DFT results

* a 5-layer stack of MoS2 in AbA BcB CaC AcA CbC stacking, sites lettered from the bottom, anions in capitals: r2SCAN+rVV10 (remark: not checked against measurements) Γ-point valence band edge referenced to the upper vacuum level -5.588 eV, layer-resolved VBM weight (layer 1, numbered bottom to top) 2 %, layer-resolved VBM weight (layer 2, numbered bottom to top) 16 %, layer-resolved VBM weight (layer 3, numbered bottom to top) 36 %, layer-resolved VBM weight (layer 4, numbered bottom to top) 34 %, layer-resolved VBM weight (layer 5, numbered bottom to top) 11 %
* bilayer of GaSe-type In2SSe (Se-In-In-S from the bottom) on InSe in AbbA BccB stacking, registry given bottom first, anions in caps, strained to a shared lattice constant a: optB86b-vdW (remark: not checked against measurements) E$_{VBM}$ − E$_{vac}$ (top side) -6.104 eV, CBM vs. vacuum (top surface) -5.030 eV
* a 5-layer stack of WSe2 in AbA CaC AcA BaB AbA stacking, sites lettered from the bottom, anions in capitals: LDA (remark: not checked against measurements) E$_{VBM}$ − E$_{vac}$ (top side) -5.011 eV, CBM vs. vacuum (top surface) -4.069 eV
* a 5-layer stack of WS2 in AbA BcB CbC BcB CaC stacking, sites lettered from the bottom, anions in capitals: rev-vdW-DF2 (remark: not checked against measurements) E$_{VBM}$ − E$_{vac}$ (top side) -5.428 eV, CBM vs. vacuum (top surface) -4.363 eV
* Ga$_2$Se$_3$ analogue of monolayer α-In$_2$Se$_3$, -1% in-plane biaxial strain, relaxed starting from a polar phase, metal coordination number 4 in the lower sublayer and 6 in the upper: r2SCAN+rVV10 (remark: not checked against measurements) valence band edge relative to the vacuum level above the top surface (at 0.28 of the distance from Γ to M) -6.284 eV, energy of the conduction band bottom at M with the top-side vacuum level set to zero -4.850 eV
* AbA CaC AbA polytype of 3-layer H-MoTe$_2$, stacking listed bottom to top, anions in uppercase: r2SCAN+rVV10 (remark: not checked against measurements) Γ-point valence band edge referenced to the upper vacuum level -5.052 eV, layer-resolved VBM weight (layer 1, numbered bottom to top) 22 %, layer-resolved VBM weight (layer 2, numbered bottom to top) 57 %, layer-resolved VBM weight (layer 3, numbered bottom to top) 22 %, energy of the conduction band bottom at 0.60 of the Γ-to-K line with the top-side vacuum level set to zero -3.963 eV, contribution of layer 1 from the bottom to the conduction band minimum 22 %
* 5-layer stack of BN in Ab Ca Ac Ca Ab stacking, stacking listed bottom to top, anions in uppercase: rev-vdW-DF2 with spin-orbit coupling (remark: not checked against measurements) highest valence-band energy minus the top-side vacuum energy, at 0.93 of the way from the Γ point to the K point -5.908 eV, layer-resolved VBM weight (layer 1, numbered bottom to top) 2 %, layer-resolved VBM weight (layer 2, numbered bottom to top) 26 %, layer-resolved VBM weight (layer 3, numbered bottom to top) 44 %, layer-resolved VBM weight (layer 4, numbered bottom to top) 26 %, layer-resolved VBM weight (layer 5, numbered bottom to top) 2 %
* a bilayer of α-In2Se3 (fourfold side down) on α-In2Se3 (fourfold side up) in AcBbA BcCaB stacking, under a vertical pressure of 1 GPa, sites lettered from the bottom, anions in capitals: optB86b-vdW (remark: not checked against measurements; a layer's own planes slip at some shifts, so it may keep its form only by symmetry) E$_{VBM}$ − E$_{vac}$ (top side) -6.459 eV, CBM vs. vacuum (top surface) -5.968 eV
* parallel-stacked bilayer MoSe$_2$ in AbA BcB registry, P = 0.5 GPa along the layer normal, ABC notation starting at the bottom, uppercase for anion sites: rev-vdW-DF2 (remark: not checked against measurements) E$_{VBM}$ − E$_{vac}$ (top side) -5.333 eV, CBM vs. vacuum (top surface) -4.205 eV
* two-dimensional GeSe monolayer with the SnS-type lattice, subjected to +1% biaxial strain, after structural optimization of a polar input geometry: r²SCAN (remark: not checked against measurements) E$_{VBM}$ − E$_{vac}$ (top side) -5.258 eV, CBM vs. vacuum (top surface) -3.314 eV
* single-layer SnS sheet with the SnS-type lattice, initially polar structure relaxed at +2% armchair strain and fixed zigzag cell length: HSE06 on r2SCAN+rVV10 geometries (remark: not checked against measurements) Γ-point valence band edge referenced to the upper vacuum level -5.185 eV, energy of the conduction band bottom at 0.80 of the Γ-to-Y line with the top-side vacuum level set to zero -2.948 eV
* a bilayer of α-In2Se3-type Ga2S3 (fourfold side up) on α-In2Se3-type Ga2S3 (fourfold side down) in AbBcA CaBbC stacking, sites lettered from the bottom, anions in capitals: HSE06 on r2SCAN+rVV10 geometries (remark: not checked against measurements) valence band edge relative to the vacuum level above the top surface (at 0.31 of the distance from Γ to M) -5.818 eV, layer-resolved VBM weight (layer 1, numbered bottom to top) 50 %, layer-resolved VBM weight (layer 2, numbered bottom to top) 50 %, energy of the conduction band bottom at M with the top-side vacuum level set to zero -3.220 eV, contribution of layer 1 from the bottom to the conduction band minimum 50 %, contribution of layer 2 from the bottom to the conduction band minimum 50 %
* bilayer of WSSe (Se-W-S from the bottom) on MoSSe (S-Mo-Se from the bottom) in AbA BaB stacking, registry given bottom first, anions in caps, strained to a shared lattice constant a: LDA (remark: not checked against measurements) E$_{VBM}$ − E$_{vac}$ (top side) -5.926 eV, CBM vs. vacuum (top surface) -4.658 eV
* antiparallel bilayer of InSe in AbbA CbbC stacking, stacking listed bottom to top, anions in uppercase: r2SCAN+rVV10 (remark: not checked against measurements) highest valence-band energy minus the top-side vacuum energy, at 0.15 of the way from the Γ point to the K point -5.928 eV, layer-resolved VBM weight (layer 1, numbered bottom to top) 50 %, layer-resolved VBM weight (layer 2, numbered bottom to top) 50 %, CBM at Γ vs. vacuum (top surface) -4.421 eV, contribution of layer 1 from the bottom to the conduction band minimum 50 %, contribution of layer 2 from the bottom to the conduction band minimum 50 %
* an antiparallel bilayer of ZrSe2 in AbC AcB stacking, under a vertical pressure of 1 GPa, sites lettered from the bottom, anions in capitals: HSE06 on r2SCAN+rVV10 geometries (remark: not checked against measurements) Γ-point valence band edge referenced to the upper vacuum level -6.120 eV, layer-resolved VBM weight (layer 1, numbered bottom to top) 71 %, layer-resolved VBM weight (layer 2, numbered bottom to top) 29 %, energy of the conduction band bottom at M with the top-side vacuum level set to zero -4.989 eV, contribution of layer 1 from the bottom to the conduction band minimum 6 %, contribution of layer 2 from the bottom to the conduction band minimum 94 %
* a bilayer of MoSSe (S-Mo-Se from the bottom) in AbA BaB stacking, sites lettered from the bottom, anions in capitals: optB86b-vdW (remark: not checked against measurements) E$_{VBM}$ − E$_{vac}$ (top side) -4.693 eV, CBM vs. vacuum (top surface) -3.787 eV
* antiparallel bilayer PtS$_2$ with AbC AcB stacking, anion sites in capitals, lowest plane first, at a biaxial strain of +2%: optB86b-vdW (remark: not checked against measurements) E$_{VBM}$ − E$_{vac}$ (top side) -5.926 eV, CBM vs. vacuum (top surface) -4.961 eV
* antiparallel bilayer of WSi2N4 in AbBcBbA CbBaBbC stacking, stacking listed bottom to top, anions in uppercase: r2SCAN+rVV10 (remark: not checked against measurements) Γ-point valence band edge referenced to the upper vacuum level -5.187 eV, layer-resolved VBM weight (layer 1, numbered bottom to top) 50 %, layer-resolved VBM weight (layer 2, numbered bottom to top) 50 %, vacuum-aligned CBM at K (top-side vacuum reference) -2.960 eV, contribution of layer 1 from the bottom to the conduction band minimum 50 %, contribution of layer 2 from the bottom to the conduction band minimum 50 %
* a stack of MoS2, WS2 and MoS2 (bottom to top) in AbA BcB AbA stacking, sites lettered from the bottom, anions in capitals, strained to a common lattice: optB86b-vdW (remark: not checked against measurements) E$_{VBM}$ − E$_{vac}$ (top side) -5.437 eV, CBM vs. vacuum (top surface) -4.365 eV
* a bilayer of H-MoSTe (S-Mo-Te from the bottom) on WSe2 in AbA BaB stacking, sites lettered from the bottom, anions in capitals, strained to a common lattice: rev-vdW-DF2 with spin-orbit coupling (remark: not checked against measurements) valence band maximum at the K point with respect to the top-surface vacuum level -3.776 eV, layer-resolved VBM weight (layer 1, numbered bottom to top) 99 %, layer-resolved VBM weight (layer 2, numbered bottom to top) 1 %, energy of the conduction band bottom at 0.56 of the Γ-to-K line with the top-side vacuum level set to zero -3.522 eV, contribution of layer 1 from the bottom to the conduction band minimum 2 %, contribution of layer 2 from the bottom to the conduction band minimum 98 %
* vertical stack of monolayer GaS (top) and polar monolayer CuInP$_2$S$_6$ (bottom), √3×√3 overlayer rotated by 30° on a 1×1 polar layer strained to match it, the polar layer's out-of-plane polarization pointing away from GaS, which sits on the face lacking Cu: HSE06 on r2SCAN+rVV10 geometries (remark: not checked against measurements) valence band maximum relative to the vacuum above (at 0.47 of the way from Γ to M in the supercell's folded zone) -6.734 eV, layer-resolved VBM weight (layer 1, numbered bottom to top) 7 %, layer-resolved VBM weight (layer 2, numbered bottom to top) 93 %, conduction band minimum at the supercell Γ point relative to the vacuum level above -4.472 eV, contribution of layer 1 from the bottom to the conduction band minimum 98 %, contribution of layer 2 from the bottom to the conduction band minimum 2 %
* a parallel bilayer of ZrS2 on GaSe in AbbA BcA stacking, sites lettered from the bottom, anions in capitals, strained to a common lattice: HSE06 on r2SCAN+rVV10 geometries (remark: not checked against measurements) highest valence-band energy minus the top-side vacuum energy, at 0.17 of the way from the Γ point to the K point -6.300 eV, layer-resolved VBM weight (layer 1, numbered bottom to top) 91 %, layer-resolved VBM weight (layer 2, numbered bottom to top) 9 %, energy of the conduction band bottom at M with the top-side vacuum level set to zero -5.048 eV, contribution of layer 1 from the bottom to the conduction band minimum 1 %, contribution of layer 2 from the bottom to the conduction band minimum 99 %
* 3-layer stack of MoSi2N4 in AbBcBbA BcCaCcB AbBcBbA stacking, stacking listed bottom to top, anions in uppercase: optB86b-vdW (remark: not checked against measurements) E$_{VBM}$ − E$_{vac}$ (top side) -5.518 eV, CBM vs. vacuum (top surface) -3.928 eV